Simulation summary

Calculations on gaseous SiF3(dmp) (name: (3-dimethylaminopropyl)trifluorosilane) with ωB97M-V//ωB97X-D3(BJ) yield a N 2p share of the orbital emptied by vertical ionization of 47 %, a C 2p share of the orbital emptied by vertical ionization of 22 %, a H 1s share of the orbital emptied by vertical ionization of 16 %, a F 2p share of the orbital emptied by vertical ionization of 6 % and a root-mean-square radius of the orbital emptied by vertical ionization of 1.9 Å. With rev-vdW-DF2, we obtain for MoH2(EtCp)2 adsorbed on Mo(110) a shortest bond from adsorbate Mo to surface Mo of 2.67 Å, a shortest bond from adsorbate C to surface Mo of 2.15 Å, a shortest bond from adsorbate H to surface Mo of 1.90 Å, a longest C-C bond length within the adsorbate of 1.53 Å, a longest Mo-C bond length within the adsorbate of 2.42 Å and a longest Mo-H bond length within the adsorbate of 2.09 Å. Calculations on a manganese atom occupying a titanium lattice site in anatase titanium dioxide (ground-state configuration in each charge state) with DFT-r2SCAN (remark: not checked against measurements) yield a relaxation volume (charge -1, Fermi level at the valence band top) of 0.5 Å³ and a relaxation volume (charge -1, Fermi level at the conduction band bottom) of 1.0 Å³. Calculations on an In atom (neighbours O at 2.07, 2.07, 2.11, 2.12 and 2.32 Å; nearest metal Zn at 2.96 Å; 5.73 Å from the defect) at an O vacancy holding one H (charge 0; as H on metal; the missing O was bonded to 2 In and 2 Zn; nearest metals In at 2.1 Å, Zn at 2.4 Å, In at 2.4 Å, Zn at 2.6 Å and Ga at 4.1 Å) in low-density amorphous structure of InGaZnO₄ at 5.24 grams per cubic centimetre with LAK on r²SCAN geometries (remark: not checked against measurements; a learned potential made the glass; the isotropic part lacks core polarization; this form is never the stable one in HSE06) yield an isotropic ¹¹⁵In hyperfine coupling of 75.2 MHz, a principal ¹¹⁵In hyperfine value (smallest in size) of 72.3 MHz, a principal ¹¹⁵In hyperfine value (middle in size) of 72.9 MHz and a principal ¹¹⁵In hyperfine value (largest in size) of 80.4 MHz.